First-principles data

## polar Pca2₁ phase of HfO<sub>2</sub> with 3.12 cat.% Sc and H on 1.56% of anion sites, unstressed, one Hf<sub>31</sub>ScO<sub>63</sub>H SQS, uniform polarization inversion, SA-type oxygen displacement across the cation planes, Pbcm structure on the path
DFT (r2SCAN) results
remark: not checked against measurements
energy barrier to polarisation reversal, ΔE<sub>b</sub>: 176.0 meV per formula unit
relative energy of the reversed state (initial state = 0, dopants not redistributed): 0.0 meV per formula unit
half the switched polarization along c: 68.6 μC cm⁻²

## monoclinic ZrO2 (P21/c), Ti on Zr's site next to interstitial F, charge -2, spin 1/2, about C1 symmetry, nucleus: Ti with 7 O at 1.97 to 2.44 Å, part of the defect and with the most spin
hybrid DFT (HSE06) results
remark: transition-metal guests' couplings missed their lab check; much of the isotropic part may be the PAW potential's error; the orbital term is left out, and may be large
⁴⁷Ti hyperfine matrix eigenvalue with the smallest absolute value: 15.6 MHz
intermediate-magnitude principal value of the ⁴⁷Ti hyperfine tensor: 36.1 MHz
⁴⁷Ti principal hyperfine coupling constant (largest in magnitude): 73.9 MHz
core-polarization contribution to the ⁴⁷Ti isotropic hyperfine coupling: 60.6 MHz

## O vacancy holding one H in amorphous Sn-Zn oxide (Sn:Zn = 1:1)
HSE06 (relaxed in HSE06) results
remark: a learned potential made the glass; not checked against measurements; only 4 of 12 sites gave a value
standard deviation of the easiest single hop's barrier height over sites, for H hopping from metal to metal in charge state +1: 0.46 eV

## gaseous YH(NMe2)2, name: bis(dimethylamido)hydridoyttrium
binary-encounter-Bethe (BEB) theory on G0W0 levels//ωB97X-D3(BJ) results
remark: not checked against measurements
Maxwellian electron-impact ionization rate coefficient at T<sub>e</sub> = 2 eV: 1.3e-15 m³/s
Maxwellian electron-impact ionization rate coefficient at T<sub>e</sub> = 3 eV: 7.9e-15 m³/s
Maxwellian electron-impact ionization rate coefficient at T<sub>e</sub> = 5 eV: 4.1e-14 m³/s
Maxwellian electron-impact ionization rate coefficient at T<sub>e</sub> = 10 eV: 1.8e-13 m³/s